Q: What does transition-state theory on r²SCAN+rVV10 give for the reaction O-H* + Ru(acac)3 → O-Ru(acac)2* + Hacac (Ru(acac)3 = tris(acetylacetonato)ruthenium) at a full inhibitor layer of acetic acid (bound by AcOH + OH* → C2H3O2* + H2O; 0.7 per nm²) on SiOCH model surface of methylated a-SiO2 (2.8 Si-CH3/nm², 1.4 OH/nm²) (1.45 nm² slab cell, gas phase at 10 Pa) (remark: not checked against measurements; crowded by its periodic images; one patch of a glass that a learned potential made; the slab may have a lower form; with estimated vibrations)?
A: The log10 of the net rate per site in s⁻¹, ignoring competing reactions (150 °C) is -21.6, the log10 of the net rate per site in s⁻¹, ignoring competing reactions (250 °C) is -18.5 and the log10 of the net rate per site in s⁻¹, ignoring competing reactions (350 °C) is -16.3.

Q: What does transition-state theory on HSE06-D3(BJ)//r²SCAN+rVV10 give for the reaction Hf(NMe2)4 → HfC8H24N4(H)* (in which the surface's O-H bond parts, with what it took from the surface in brackets; Hf(NMe2)4 = tetrakis(dimethylamido)hafnium) at a full inhibitor layer of chlorotrimethylsilane (bound by SiMe3Cl + H* → SiC3H9* + HCl; 2.5 per nm²) on amorphous HfO2 with 6.7 OH/nm² (1.19 nm² slab cell, gas phase at 10 Pa) (remark: not checked against measurements; a product has no bond to the surface, and might desorb; one patch of a glass that a learned potential made; the product can fall back, so it assumes a further step that takes 1 s; with estimated vibrations)?
A: The log10 of the net rate per site in s⁻¹, ignoring competing reactions (150 °C) is -13.9, the log10 of the net rate per site in s⁻¹, ignoring competing reactions (250 °C) is -15.2 and the log10 of the net rate per site in s⁻¹, ignoring competing reactions (350 °C) is -16.1.

Task: estimate the transition-state theory on r²SCAN+rVV10 result for the reaction O-H* + MoO2Cl2 → O-MoO2Cl* + HCl at a full inhibitor layer of pivalic acid (bound by tBuCOOH + OH* → C5H9O2* + H2O; 3.6 per nm²), less one molecule per cell, on amorphous Al2O3 with 7.2 OH/nm² (1.11 nm² slab cell, gas phase at 10 Pa) (remark: not checked against measurements; from a constrained structure, not a true saddle; one patch of a glass that a learned potential made; the slab has a lower form; the true top may be higher; with estimated vibrations).
Answer: log10 of the net rate per site in s⁻¹, ignoring competing reactions (250 °C) 0.2, log10 of the net rate per site in s⁻¹, ignoring competing reactions (400 °C) 0.1 and log10 of the net rate per site in s⁻¹, ignoring competing reactions (550 °C) 0.1

Q: What does transition-state theory on rev-vdW-DF2//r²SCAN+rVV10 give for the reaction MoCl5 → MoCl4* + Cl* at a full inhibitor layer of acetic acid (bound by AcOH → C2H3O* + O* + ½ H2; 3.9 per nm²), less one molecule per cell, on bare (110) face of molybdenum (1.54 nm² slab cell, gas phase at 10 Pa) (remark: not checked against measurements; an upper limit; its electronic state is in doubt; the inhibitors move aside, over an unknown barrier; with estimated vibrations)?
A: The log10 of the net rate per site in s⁻¹, ignoring competing reactions (250 °C) is 4.1, the log10 of the net rate per site in s⁻¹, ignoring competing reactions (400 °C) is 4.1 and the log10 of the net rate per site in s⁻¹, ignoring competing reactions (550 °C) is 4.0.